DFT results

We ran DFT (LDA) on Ge substituting for As (site 4 of 4) in In2GaPAs2 (Pm) (1 in 8) (remark: doubtful: it includes the strain energy of another functional's geometry) and found that its substitutional energy is 1.1 eV.